At the r2SCAN level, AlCu5Sc6 (space group Cmmm) shows a Sc–Cu nearest-neighbor distance of 2.74 angstrom and a Sc–Al nearest-neighbor distance of 2.87 angstrom.
At the r²SCAN+rVV10 level, Ba3Ru2O7 (space group Cmmm) shows a Ru–O nearest-neighbor distance of 1.98 angstrom and a Ba–O nearest-neighbor distance of 2.71 angstrom.
At the r²SCAN+U level, CeAgK2Br6 (space group P21/c) shows an Ag–Br nearest-neighbor distance of 2.85 angstrom, a Ce–Br nearest-neighbor distance of 2.91 angstrom and a K–Br nearest-neighbor distance of 3.30 angstrom.
At the r²SCAN+rVV10 level, Zn3InSb3 (space group R-3) shows a Zn–Sb nearest-neighbor distance of 2.69 angstrom and an In–Sb nearest-neighbor distance of 3.07 angstrom.
At the r²SCAN+U level, MoRhO4 (space group I41md) shows a Mo–O nearest-neighbor distance of 1.94 angstrom and a Rh–O nearest-neighbor distance of 1.99 angstrom.
At the r2SCAN level, UTeO6 (space group P21/c) shows a Te–O nearest-neighbor distance of 1.91 angstrom and a U–O nearest-neighbor distance of 2.07 angstrom.
According to r2SCAN, AgY3 (space group Pnma) has an Y–Ag nearest-neighbor distance of 2.89 angstrom.
At the r2SCAN level, PdTi2P2 (space group P63/mmc) shows a Pd–P nearest-neighbor distance of 2.22 angstrom and a Ti–P nearest-neighbor distance of 2.53 angstrom.
At the r²SCAN+rVV10 level, YInBi2 (space group P4/mmm) shows a minimum Bi–Bi interatomic distance of 3.13 angstrom and an Y–In nearest-neighbor distance of 3.27 angstrom.
At the r2SCAN level, NiVGe (space group Pnma) shows a Ni–Ge nearest-neighbor distance of 2.33 angstrom and a V–Ge nearest-neighbor distance of 2.57 angstrom.
At the r2SCAN level, PrV2O9I (space group Pbcm) shows a V–O nearest-neighbor distance of 1.64 angstrom, an I–O nearest-neighbor distance of 1.79 angstrom and a Pr–O nearest-neighbor distance of 2.42 angstrom.
According to r²SCAN+rVV10, C9H6Br3F6N3O4S2 (space group P-1) has a C–Br nearest-neighbor distance of 1.84 angstrom.
According to r2SCAN, Al2NiZr (space group R-3m) has a Ni–Al nearest-neighbor distance of 2.43 angstrom, a Zr–Al nearest-neighbor distance of 2.97 angstrom and a Zr–Ni nearest-neighbor distance of 3.01 angstrom.
At the r2SCAN level, CeLaLi2O2Se2 (space group P4mm) shows a Ce–O nearest-neighbor distance of 2.36 angstrom, a La–O nearest-neighbor distance of 2.38 angstrom and a Li–Se nearest-neighbor distance of 2.55 angstrom.
At the r2SCAN level, V3Ta3B4 (space group Amm2) shows a minimum B–B interatomic distance of 1.80 angstrom, a V–B nearest-neighbor distance of 2.34 angstrom and a Ta–B nearest-neighbor distance of 2.39 angstrom.
According to r²SCAN+U, Pu2Tl3Br8 (space group C2/m) has a Pu–Br nearest-neighbor distance of 2.89 angstrom and a Tl–Br nearest-neighbor distance of 3.21 angstrom.
At the r²SCAN+rVV10 level, KCr5Te8 (space group C2/m) shows a Cr–Te nearest-neighbor distance of 2.70 angstrom and a K–Te nearest-neighbor distance of 3.70 angstrom.
At the r²SCAN+rVV10 level, C2H3O3PPb (space group R-3) shows a H–C nearest-neighbor distance of 1.08 angstrom, a P–O nearest-neighbor distance of 1.53 angstrom and a Pb–O nearest-neighbor distance of 2.27 angstrom.
According to r²SCAN+rVV10, La4C2Se (space group R-3m) has a La–C nearest-neighbor distance of 2.60 angstrom and a La–Se nearest-neighbor distance of 3.04 angstrom.
At the r2SCAN level, Al4Au2Y3 (space group C2/m) shows an Au–Al nearest-neighbor distance of 2.60 angstrom, an Y–Al nearest-neighbor distance of 3.00 angstrom and an Y–Au nearest-neighbor distance of 3.06 angstrom.
According to r²SCAN+rVV10, Zr2CI2 (space group P-3m1) has a Zr–C nearest-neighbor distance of 2.38 angstrom and a Zr–I nearest-neighbor distance of 2.98 angstrom.
At the r2SCAN level, Ba4Ru3O10 (space group I4/mmm) shows a Ru–O nearest-neighbor distance of 1.99 angstrom and a Ba–O nearest-neighbor distance of 2.71 angstrom.
At the r2SCAN level, Nb4Ti2C3P3 (space group C2/c) shows a Ti–C nearest-neighbor distance of 2.18 angstrom, a Nb–C nearest-neighbor distance of 2.21 angstrom and a Ti–P nearest-neighbor distance of 2.51 angstrom.
At the r²SCAN+rVV10 level, Cs2Al2Si3S10 (space group Fdd2) shows a Si–S nearest-neighbor distance of 2.10 angstrom, an Al–S nearest-neighbor distance of 2.25 angstrom and a Cs–S nearest-neighbor distance of 3.50 angstrom.